Calculated properties

[LAK on r2SCAN geometries] InGaZnO4 in a low-density amorphous state at 4.75 g/cm³, Zn atom (bonded to 4 O; 2.81 Å from the defect) at an O vacancy holding two H (charge +2; as one H on metal and a hydroxyl; the missing O was bonded to 1 Ga and 2 Zn; nearest metals Ga at 1.8 Å, Zn at 2.5 Å, Zn at 2.8 Å, In at 3.1 Å and Ga at 3.7 Å) (remark: such values missed their lab check; a learned potential made the glass): QCC C_Q for Zn-67 = 25.9 MHz